{"compound": "In-doped Ge (Fd-3m, 8.1×10²⁰ cm⁻³, 1.85 at.% substitutional In)", "system": "periodic dopants in the neutral charge state, undoped r2SCAN lattice vectors, spin-orbit effects omitted, bottom of the conduction band taken at L", "method": "TASK on r²SCAN geometries", "remark": "the same calculation in HSE06 missed its lab check; the band edge that is followed isn't the host's outermost in this method", "calculated shift in bandgap energy from the undoped to the doped crystal (host-like band edges) [eV]": -0.118}
{"compound": "native copper oxide modeled as Cu2O(100) with 5.6 bridging OH nm⁻²", "system": "reaction [C5H7O2]* + MoCl5 → Cl* + [C5H7O2]MoCl4* at a full inhibitor layer of acetylacetone (enol) (bound by Hacac + OH* → C5H7O2* + H2O; 2.8 per nm²), less one molecule per cell,, surface cell area 1.43 nm²", "method": "r²SCAN+rVV10", "remark": "not checked against measurements; its electronic state is in doubt", "ΔE‡ relative to the separated reactants [eV]": -1.20, "energy barrier with respect to the adsorbed state [eV]": 1.52}
{"compound": "gas-phase dissociation CH2OMe → HCHO + CH3", "system": "parent molecule: methoxymethyl radical", "method": "CCSD(T)//ωB97X-D3(BJ)", "remark": "not checked against measurements", "ΔE_diss(0 K) [eV]": 0.29}
{"compound": "amorphous SiC:H dielectric whose H atomic fraction is 42% (represented by Si40C44H60)", "system": "reaction Si-CH3 + HF → Si-F + CH4 of one molecule with one Si-CH3 bond, single typical site, bond length 1.88 Å, first shell of target Si: 4 C, of leaving C: 3 H and 1 Si, angles to the bond at C: 106°, 108°, 120°", "method": "r²SCAN on r²SCAN+rVV10 geometries", "remark": "the same calculation in r2SCAN+rVV10 missed its lab check on reaction energies; the glass is a bond-switching model", "energy change on reaction (starting from the free gas and the empty glass, by-product lost to the gas phase, negative if energetically favoured) [eV]": -1.88}
{"compound": "amorphous InGaO_x (In/Ga = 1/1)", "system": "In atom (with a share of the trapped electrons; neighbours O at 2.10, 2.17, 2.31 and 2.37 Å; nearest metal In at 2.78 Å; 2.68 Å from the defect) at interstitial H (charge -1; as a hydroxyl; nearest metals Ga at 2.5 Å, In at 2.7 Å, Ga at 2.8 Å, In at 3.1 Å and Ga at 3.3 Å)", "method": "LAK ΔSCF on r²SCAN geometries", "remark": "not checked against measurements; a learned potential made the glass; it may ionize in a larger cell; metals trap two of the electrons, and in HSE06 such forms are almost never as stable as charge +1; includes a lasting rearrangement of the glass; without the cell's charged background, about 0.2 eV higher per unit of positive charge", "In 3d XPS binding energy shift vs. the mean over In atoms in the defect-free film [eV]": -0.78}
{"compound": "polar orthorhombic (Pca21) ZrO2 with Y on 12.5% of the cation sites and F on 6.25% of the anion sites", "system": "zero stress, one Zr28Y4O60F4 SQS supercell, best unconstrained minimum-energy path found for switching 32 f.u.", "method": "PBEsol", "remark": "not checked against measurements", "ferroelectric switching barrier [meV per formula unit]": 40.7}
{"compound": "gas-phase dissociation ZrCpF3 → ZrCpF2 + F", "method": "B2GP-PLYP-D3(BJ)//ωB97X-D3(BJ)", "remark": "not checked against measurements", "ΔE_diss(0 K) [eV]": 6.44}
{"compound": "individual Mo ad-atom on Mo(110) whose topmost layer has one in four atoms replaced by Pb", "method": "transition-state theory on RPBE with r²SCAN+rVV10's prefactor", "remark": "not checked against measurements; the adatom is metastable, as it's lower once it enters or rearranges the surface; the added element's arrangement is assumed; the prefactor is assumed, and may be tenfold off", "rate per path of the adatom exchange mechanism with a surface-layer atom at 25 °C [s⁻¹]": 6.6e-12, "rate per path of the adatom exchange mechanism with a surface-layer atom at 100 °C [s⁻¹]": 4.3e-07, "rate per path of the adatom exchange mechanism with a surface-layer atom at 250 °C [s⁻¹]": 0.13, "rate per path of the adatom exchange mechanism with a surface-layer atom at 400 °C [s⁻¹]": 140}